Simulation summary

According to r2SCAN, GaIrCoZr (space group F-43m, cubic) has an absorption cross section per unit volume of a small sphere in water from 400 to 700 nm of 7.9 μm²/μm³ and an absorption cross section per unit volume of a small sphere in water from 700 to 1350 nm of 5.7 μm²/μm³.

According to r2SCAN, MnZrSi (space group P-62m, hexagonal) has a ΔH_f of -0.76 eV per atom.